When Nb at the Cu/TiN coincidence phase boundary with (111) planes facing each other and Ti-terminated TiN (solute coverage 1 atom per 0.66 nm², 4:3 coincidence cell, 30° rotation, TiN strained -2.4% and -2.4%) is calculated with DFT (r2SCAN) (remark: this method missed its lab check; an idealized interface, with no sites tried inside the TiN; the conductor would break within itself first), the Rice-Wang strengthening energy per solute atom (positive = strengthening, negative = embrittling), solute remaining on the Cu surface is 0.60 eV and the work of separation with solute minus that without, per area (solute on the Cu side of the fracture) is 0.14 J/m2.
We ran hybrid DFT (HSE06) on Mg on Si's site next to O on C's site in 4H-SiC (space group P63mc) (4H polytype, charge +1, spin 1/2, on the hexagonal site of C and the quasi-cubic site of Si, about C1 symmetry, nucleus: Mg with 3 C at 2.05 to 2.16 Å and 1 O at 2.09 Å, part of the defect, 2.16 Å from the atom with the most spin) (remark: the isotropic part lacks core polarization) and found that its A_iso(²⁵Mg) is 7.45 MHz and its anisotropic ²⁵Mg hyperfine coupling constant b (A∥ = a + 2b) is -3.58 MHz.
When O_i–Nb_Hf in monoclinic HfO2 (most stable geometry for each charge state) is calculated with hybrid DFT (HSE06) (remark: not checked against measurements), the formation energy relative to the unstrained crystal at -1.5% hydrostatic volume strain, charge -1, Fermi energy at the valence band edge is -30 meV, the formation energy relative to the unstrained crystal at +1.5% hydrostatic volume strain, charge -1, Fermi energy at the valence band edge is 54 meV, the ΔE_form (-2% biaxial strain, (001) plane, q = -1, E_F at VBM) is -139 meV, the ΔE_form (+2% biaxial strain, (001) plane, q = -1, E_F at VBM) is 175 meV, the strain-induced shift in formation energy for charge state q = -1 with E_F at the valence band maximum, uniaxial stress along [100], ε = -1% is -53 meV and the strain-induced shift in formation energy for charge state q = -1 with E_F at the valence band maximum, uniaxial stress along [100], ε = +1% is 63 meV.
We ran HSEsol on Ca on Y's site next to Zr on Y's site in cubic Y2O3 (space group Ia-3) (in its lowest form at each charge) (remark: not checked against measurements) and found that its minimum principal component of the elastic dipole tensor for q = 0 (positive = expansive) is -6.4 eV, its middle principal value of the elastic dipole tensor P_ij at q = 0 (positive = expands the crystal) is -5.1 eV and its maximum eigenvalue of the elastic dipole tensor P_ij for q = 0 (positive = expansive) is -3.5 eV.
When Zn_Al–Ti_Al in AlN (charge +1, spin 1/2, about Cs symmetry, nucleus: N with 4 Al at 1.89 to 1.90 Å, 2.93 Å from the atom with the most spin, mean of 2 alike) is calculated with DD-PBE0 on HSE06 geometries, the isotropic part of the nitrogen-14 hyperfine tensor is 2.38 MHz, the nitrogen-14 anisotropic hyperfine parameter (A∥ − a)/2 is 2.49 MHz, the C_Q(¹⁴N) is 0.29 MHz and the net spin within the atom's Voronoi cell is 0.044 electrons.
When Ruddlesden-Popper Sr4Ti3O10 with 2 Ti replaced by Zr per 2 formula units (lowest-energy arrangement found, stress-free, space group P21/c, axes of the ideal Ruddlesden-Popper cell with a ≤ b, single domain at 0 K, clamped strain) is calculated with DFT-PBEsol (remark: the same calculation in r2SCAN+rVV10 missed its lab check; the Ruddlesden-Popper cell can't hold tilts that may lower it; functionals disagree over twofold along one direction), the avg. static dielectric constant κ is 62.4, the static dielectric constant along a is 79.4, the static relative permittivity along the b axis is 79.4 and the static permittivity ε_c is 28.3.
We ran transition-state theory with Eckart tunneling on PW6B95-D3(BJ)//ωB97X-D3(BJ) on the gas-phase reaction MoH2Cp2 + SiF(OSiH3)3 → MoH2CpF + Si(OSiH3)3(cyclo[CHCHCHCHCH]) (second reactant: a molecular model of a fluoride; surface modeled: silica) (remark: not checked against measurements) and found that its log10 rate constant (cm3 molecule-1 s-1, 100 °C, high-P limit) is -44.8, its log10 rate constant (cm3 molecule-1 s-1, 200 °C, high-P limit) is -38.8, its log10 rate constant (cm3 molecule-1 s-1, 300 °C, high-P limit) is -34.9 and its log10 rate constant (cm3 molecule-1 s-1, 400 °C, high-P limit) is -32.2.
When an O atom (neighbours Ga at 1.95 Å (which has 4 O), Ga at 1.95 Å (4 O), In at 2.25 Å (5 O), Zn at 2.32 Å (4 O); 1.58 Å from the defect) at an O vacancy (charge +2; the missing O was bonded to 1 In, 1 Ga and 1 Zn; nearest metals Ga at 1.9 Å, Zn at 2.1 Å, In at 3.0 Å, In at 3.1 Å and In at 3.4 Å) in amorphous InGaZnO_x (In/Ga/Zn molar ratio 1/2/1) is calculated with LAK ΔSCF on r2SCAN geometries (remark: not checked against measurements; a learned potential made the glass; the structure isn't a minimum in HSE06; includes a lasting rearrangement of the glass; without the cell's charged background, about 0.2 eV higher per unit of positive charge), the O 1s XPS binding energy shift vs. the mean over O atoms in the defect-free film is 1.04 eV.
When tetragonal (P42/nmc) ZrO2 with Al on 3.12% of the cation sites and V on 3.12% of the cation sites (stress-free, one quasi-random Zr30AlVO64 cell) is calculated with DFT (r2SCAN) (remark: not checked against measurements), the mean electronic dielectric constant is 5.07.
When thermal ALD of Co on Co(0001) using Co(CH2CHCH2)(CO)3 and O2 (doses: 10 Pa for 2 s then 100 Pa for 10 s, with 5 s purges) is calculated with a mean-field microkinetic model on RPBE//rev-vdW-DF2 (worse than guessing on published processes) (remark: this model missed its lab check; the growth of metal is probably false, as such processes give oxides; the model has no sink for the precursor's carbon, so any that stays limits growth; no sign that the precursor is stable; saturation is unsure, as dense layers rebuild the surface), the T_max of the ALD window (temperature scan from 50 to 400 °C) is 400 °C.
We ran r2SCAN+rVV10 with HSE06 band edges on the Re_In defect in InSb (remark: an unsure finite-size correction; spin-orbit coupling matters here, and is left out; less sure for a partly filled d or f shell; this method missed its lab check) and found that its ε(1+/0) − E_v is 0.13 eV and its E_c − ε(1+/0) is 0.23 eV.
When the reaction Zr(OCH3)2* + F* + Si(CH3)3(OCH3)(g) → Zr(OCH3)3* + SiF(CH3)3(g) at a top Zr atom (originally bonded to 6 F) on non-crystalline ZrF4 (cell area 1.39 nm²) is calculated with RPBE//r2SCAN+rVV10 (remark: not checked against measurements; a state may be metastable; one site of one small amorphous model), the ligand-uptake reaction energy is 0.11 eV.
When Zn_Si–Bi_Si in Si (charge 0, spin 1/2, about Cs symmetry, nucleus: Si with 1 Zn at 2.33 Å and 3 Si at 2.33 to 2.35 Å, 4.03 Å from the atom with the most spin, mean of 2 alike) is calculated with r2SCAN on HSE06 geometries (remark: probably depends on the cell's size), the net spin within the atom's Voronoi cell is 0.036 electrons.
We ran HSE06-D3(BJ)//r2SCAN+rVV10 on the reaction SiHCl* → SiCl* + H* (decomposition of an adsorbed fragment; the group's H moves to a surface Ge atom that is two bonds from its site) bridging the two atoms of one dimer (Ge and Ge) on Ge-terminated Si(001)-2×1, otherwise clean (simulation cell of area 2.36 nm²) (remark: its k-points omit Γ, so the gap may be too wide) and found that its theoretical thin-slab band gap including surface states before the reaction is 1.07 eV, its top of the slab's occupied states referenced to vacuum before the step is -5.27 eV, its lowest unoccupied orbital energy of the unreacted slab on the vacuum scale is -4.20 eV, its theoretical gap between the highest occupied and lowest unoccupied levels of the thin slab at the transition state (surface states included) is 0.96 eV and its theoretical band gap of the thin slab with adsorbed products (surface states included) is 0.73 eV.
We ran rev-vdW-DF2 with HSE06 band edges on the Sn_Se defect in orthorhombic Sb2Se3 (4c Wyckoff site, 3 Sb neighbors at an average of 2.87 Å, chemical potentials referenced to the elemental phases (Δμ_i = 0)) (remark: not checked against measurements) and found that its formation energy with the Fermi level at midgap is 1.16 eV and its equilibrium charge state for a mid-gap Fermi level is 0.00 e.
When the reaction Al* + 3 F* + 2 NH3(g) → Al vacancy + AlF3(NH3)2(g) at a top Al atom (originally bonded to 6 F) on 6-fold site of α-AlF3(01-12) (cell area 1.92 nm²) is calculated with rev-vdW-DF2//r2SCAN+rVV10 (remark: not checked against measurements), the overall reaction energy, normalised to the number of atoms removed is 2.26 eV.